Q: What does r²SCAN give for Pd<sub>5</sub>LaCs<sub>2</sub>As<sub>2</sub> in I4/mmm?
A: The volumetric mass density is 7.18 g/cm^3, the E<sub>hull</sub> (compound itself excluded from the hull) is -7 meV atom⁻¹, the atomisation energy per atom is 3.83 eV per atom and the density of states at the Fermi level is 0.23 per eV per atom.

Task: estimate the r²SCAN result for PbTi<sub>4</sub>C<sub>3</sub> (0001) in P6<sub>3</sub>/mmc.
Answer: work function 4.74 eV

Task: estimate the r2SCAN+rVV10 result for Ga<sub>4</sub>Ni<sub>5</sub>Co<sub>2</sub>Sb<sub>4</sub> in C2/m.
Answer: mean atomic volume 15.4 A^3/atom

Task: estimate the r2SCAN+rVV10 result for MoSeS in P3m1.
Answer: mean atomic volume 19.3 A^3/atom

Q: What does HSE give for disodium diselenide in P6<sub>3</sub>/mmc?
A: The calculated electronic band gap is 1.41 eV.

Q: What does r²SCAN give for Ba<sub>24</sub>KSb<sub>6</sub>I<sub>29</sub> (001) in C2/m?
A: The E<sub>surf</sub> is 0.07 J/m^2.

Q: What does r2SCAN+rVV10 give for PdMgO<sub>3</sub> in R-3?
A: The volumetric mass density is 5.69 g/cm^3, the E<sub>hull</sub> (compound itself excluded from the hull) is 12 meV atom⁻¹ and the atomisation energy per atom is 4.51 eV per atom.

Task: estimate the r2SCAN+U result for O3-Ni<sub>2</sub>Na<sub>3</sub>SbO<sub>6</sub>.
Answer: formation energy -1.73 eV per atom

Task: estimate the r²SCAN result for the (100) surface of SrLaAlTaO5N in Imm2.
Answer: E<sub>surf</sub> 1.46 J/m^2

Task: estimate the r²SCAN result for WVAs<sub>4</sub> in C2/m.
Answer: mean atomic volume 16.6 A^3/atom

Q: What does r2SCAN+rVV10 give for interstitial H in MgLiSb in P6<sub>3</sub>mc?
A: The H binding energy (one added atom) is -1.21 eV, the partial atomic volume of a single added H atom is -4.7 Å^3 and the change in total magnetization of the cell upon insertion of one H atom is 0.00 μB.

Q: What does r²SCAN give for NiSc<sub>4</sub>Si<sub>8</sub> in Pmm2?
A: The bulk elastic modulus is 99 GPa.